Simulation summary

wurtzite GaN, substitutional sodium on the gallium site (Na_{Ga}), charge 0, Cs but nearly C3v symmetry, local vibrational mode: the 3rd highest of 4, in a phonon gap
functional: HSE06 at r2SCAN's lattice
remark: its lab check passed, but had no case like this
harmonic wavenumber: 455 cm-1

zinc-blende InP (F-43m), Sn on In's site next to a vacancy of P, charge +1, spin 1/2, about Cs symmetry, nucleus: P with 4 In at 2.55 to 2.58 Å, 2.55 Å from the atom with the most spin, mean of 2 alike
functional: r2SCAN on HSE06 geometries
remark: this charge is never the stable one; the isotropic part lacks core polarization
isotropic ³¹P hyperfine coupling a: 98.1 MHz
axial ³¹P hyperfine coupling b (A∥ = a + 2b): 16.4 MHz

monoclinic ZrO2, yttrium–carbon complex (Y_{Zr}–C_{O}), charge 0, spin 1/2, on the O site with 3 Zr at a mean 2.09 Å, about C1 symmetry, nucleus: Zr with 7 O at 2.04 to 2.28 Å, 3.17 Å from the atom with the most spin
functional: r2SCAN on HSE06 geometries
remark: the isotropic part lacks core polarization; in a test radical the isotropic part was over 25% off the all-electron value
axial ⁹¹Zr hyperfine coupling b (A∥ = a + 2b): -1.92 MHz

MnCl2(10-14), reaction MnH2* → Mn vacancy + MnH2(g) at a top Mn atom (originally bonded to 5 Cl), surface unit cell of 1.58 nm²
functional: rev-vdW-DF2//r2SCAN+rVV10
remark: not checked against measurements; a state may be metastable
desorption energy of the etch product: 2.19 eV